Calculated properties

Calculations on Ca2GeO4(100) [Pnma] covered by Bi2O2Se(112) [I4/mmm] with r2SCAN+rVV10 yield a work of separation W_sep of 1.36 J m⁻², a shortest interfacial contact distance of 2.29 Å and an interfacial dipole energy of 1.58 eV.

With r2SCAN+rVV10, we obtain for TbVO4(100) [I41/amd] covered by AgCd2GaS4(100) [Pmn21] a work of separation W_sep of 0.567 J m⁻², a shortest interfacial contact distance of 2.28 Å and an interfacial dipole energy of 0.132 eV.

With r2SCAN+rVV10, we obtain for BP(110) [F-43m] covered by HfSiO4(101) [I41/amd] a work of separation W_sep of 0.818 J m⁻², a shortest interfacial contact distance of 1.62 Å and an interfacial dipole energy of -2.11 eV.

With r2SCAN+rVV10, we obtain for Fd-3m Mg2GeO4(111) on P63/m Ba4Ta2O9(0001) a work of separation W_sep of 1.60 J m⁻², a shortest interfacial contact distance of 2.04 Å and an interfacial dipole energy of 3.37 eV.

With r2SCAN+rVV10, we obtain for F-43m GaP(100) on Pnma Sb2Se3(100) a work of separation W_sep of 0.893 J m⁻², a shortest interfacial contact distance of 2.39 Å and an interfacial dipole energy of 0.807 eV.

Calculations on NaLuS2(10-14) [R-3m] covered by ZrS(001) [P4/nmm] with r2SCAN+rVV10 (remark: this method failed a lab check: work of separation) yield a work of separation W_sep of 0.457 J m⁻².

With r2SCAN+rVV10, we obtain for TlBiTe2(10-14) [R-3m] covered by TiN(100) [Fm-3m] (remark: this method failed a lab check: work of separation) a work of separation W_sep of 0.753 J m⁻².

With r2SCAN+rVV10, we obtain for Fm-3m Cu(100) on P-43m Cu3NbS4(100), fit 2 (remark: this method failed a lab check: work of separation) a work of separation W_sep of 1.09 J m⁻².

Calculations on InSe(0001) [R3m] covered by ThIr5(0001) [P6/mmm] with r2SCAN+rVV10 (remark: this method failed a lab check: work of separation) yield a work of separation W_sep of 1.33 J m⁻².

Calculations on CuGaS2(110) [I-42d] covered by GdAlO3(001) [Pnma], coincidence cell 2 with r2SCAN+rVV10 yield a work of separation W_sep of 1.42 J m⁻², a shortest interfacial contact distance of 1.90 Å and an interfacial dipole energy of -0.870 eV.

Calculations on CuGaS2(103) [I-42d] covered by Sr2Si(100) [Pnma] with r2SCAN+rVV10 yield a work of separation W_sep of 1.48 J m⁻², a shortest interfacial contact distance of 2.22 Å and an interfacial dipole energy of -3.09 eV.

Calculations on Pt5Se4(001) [P21/c] covered by Yb(110) [Fm-3m] with r2SCAN+rVV10 yield a work of separation W_sep of 2.89 J m⁻², a shortest interfacial contact distance of 2.76 Å and a work function difference (Yb minus Pt5Se4) of -2.51 eV.

Calculations on ZnSe(110) [F-43m] covered by Si3N4(10-10) [P63/m] with r2SCAN+rVV10 yield a work of separation W_sep of 0.906 J m⁻², a shortest interfacial contact distance of 1.93 Å and an interfacial dipole energy of 0.401 eV.

Calculations on GaAs(110) [F-43m] covered by ScPtSb(110) [F-43m] with r2SCAN+rVV10 yield a work of separation W_sep of 1.21 J m⁻², a shortest interfacial contact distance of 2.49 Å and an interfacial dipole energy of -0.367 eV.

With r2SCAN+rVV10, we obtain for Fe3Al(111) [Fm-3m] covered by TaO2(110) [P42/mnm] a work of separation W_sep of 2.15 J m⁻², a shortest interfacial contact distance of 1.94 Å and a work function difference (TaO2 minus Fe3Al) of 1.18 eV.

Calculations on YSi2(10-10) [P6/mmm] covered by ThP(100) [Fm-3m] with r2SCAN+rVV10 yield a work of separation W_sep of 1.62 J m⁻², a shortest interfacial contact distance of 3.07 Å and a work function difference (ThP minus YSi2) of -1.58 eV.

Calculations on Ba2ZnN2(001) [I4/mmm] covered by MgO(100) [Fm-3m] with r2SCAN+rVV10 yield a work of separation W_sep of 0.630 J m⁻², a shortest interfacial contact distance of 2.34 Å and an interfacial dipole energy of 1.80 eV.

With r2SCAN+rVV10, we obtain for Bi(0001) on top of δ-MoN-type MoN(0001) a work of separation W_sep of 0.820 J m⁻², a contact angle (CA) of 0 deg and an equilibrium interface separation d_eq of 1.98 Å.

Calculations on NdS2(100) [P21/c] covered by GeTe(100) [Fm-3m] with r2SCAN+rVV10 yield a work of separation W_sep of 0.946 J m⁻², a shortest interfacial contact distance of 2.58 Å and an interfacial dipole energy of -0.752 eV.

Calculations on Fm-3m Au(111) on Pbam Ru5Si3(010) with r2SCAN+rVV10 yield a work of separation W_sep of 3.02 J m⁻², a shortest interfacial contact distance of 2.45 Å and a work function difference (Au minus Ru5Si3) of 0.560 eV.

Calculations on Pt2Te3(0001) [R-3m] covered by Ni3P(110) [I-4] with r2SCAN+rVV10 yield a work of separation W_sep of 1.14 J m⁻², a shortest interfacial contact distance of 2.44 Å and a work function difference (Ni3P minus Pt2Te3) of 0.183 eV.

With r2SCAN+rVV10, we obtain for P21/c Ba3P14(010) on P63/mmc MoSe2(0001), fit 2 a work of separation W_sep of 0.188 J m⁻², a shortest interfacial contact distance of 3.08 Å and an interfacial dipole energy of 0.125 eV.

Calculations on ZrSiO4(110) [I41/amd] covered by MnO(100) [Fm-3m] with r2SCAN+rVV10 yield a work of separation W_sep of 0.950 J m⁻², a shortest interfacial contact distance of 2.07 Å and an interfacial dipole energy of -0.830 eV.

With r2SCAN+rVV10, we obtain for InGaSb2(001) [P-4m2] [zincblende (100)] covered by TaB2(10-12) [P6/mmm] (remark: this method failed a lab check: work of separation) a work of separation W_sep of 2.21 J m⁻².